Calculated properties

[ωB97X-D3(BJ)] transition state of the gas-phase abstraction Pt(MeCp)(CH3)3 + CH3 → Pt(cyclo[C(CH2)CHCHCHCH])(CH3)3 + CH4, on the doublet potential energy surface: bond-breaking C···H distance = 1.29 Å, Mayer bond order for the C-H bond being cleaved = 0.56, d(C–H) of the forming bond = 1.41 Å, Mayer bond order of the forming C-H bond = 0.49
[ωB97X-D3(BJ)] gas-phase abstraction Pt(CH3)2(cod) + OH → Pt(cyclo[CH2CH2CHCHCH2CHCHCH])(CH3)2 + H2O, cod: 1,5-cyclooctadiene: length of the reacting C–H bond in the first reactant = 1.11 Å, Mayer bond order of the reacting C-H bond in the first reactant = 0.94, atomic charge of Pt in the first reactant from Hirshfeld population analysis = 0.36 e, Hirshfeld charge of the reaction-site C atom in the first reactant = -0.07 e
[ωB97X-D3(BJ)] gas-phase abstraction Al(CH3CH(CH3)O)(CH3)2 + CH3 → Al(CH3C(CH3)O)(CH3)2 + CH4: length of the reacting C–H bond in the first reactant = 1.11 Å, Mayer bond order of the reacting C-H bond in the first reactant = 0.92, atomic charge of Al in the first reactant from Hirshfeld population analysis = 0.61 e, Hirshfeld charge of the reaction-site C atom in the first reactant = 0.03 e
[PBE0-D3(BJ)] gaseous CH3CH2CH3: d_C-H = 1.09 Å, C-C distance = 1.52 Å
[PBE0-D3(BJ)] gaseous CH4: C-H bond length (central atom to ligand) = 1.089 Å, intrinsic atomic orbital charge on the central C = -0.76 e, QTAIM charge on the central C = -0.01 e
[ωB97X-D3(BJ)] gas-phase reaction between Al(CH3)3 and OH yielding Al(CH2)(CH3)2 and H2O by abstraction: length of the reacting C–H bond in the first reactant = 1.10 Å, Mayer bond order of the reacting C-H bond in the first reactant = 0.94, atomic charge of Al in the first reactant from Hirshfeld population analysis = 0.59 e, Hirshfeld charge of the reaction-site C atom in the first reactant = -0.32 e
[ωB97X-D3(BJ)] transition state for the oxidative addition reaction Ru(CO)3 + CH4 → RuH(CH3)(CO)3 in the gas phase, reaction path with 2S+1 = 1: bond-breaking C···H distance = 1.57 Å, Mayer bond order for the C-H bond being cleaved = 0.33, d(Ru–C) of the forming bond = 2.17 Å, Mayer bond order of the forming Ru-C bond = 0.59, d(Ru–H) of the forming bond = 1.59 Å, Mayer bond order of the forming Ru-H bond = 0.67
[ωB97X-D3(BJ)] gas-phase abstraction Cu(iPr-amd) + CH3 → Cu(CH3CH(CH3)NC(CH2)NCH(CH3)CH3) + CH4, iPr-amd: N,N'-diisopropylacetamidinate: length of the reacting C–H bond in the first reactant = 1.10 Å, Mayer bond order of the reacting C-H bond in the first reactant = 0.94, atomic charge of Cu in the first reactant from Hirshfeld population analysis = 0.36 e, Hirshfeld charge of the reaction-site C atom in the first reactant = -0.11 e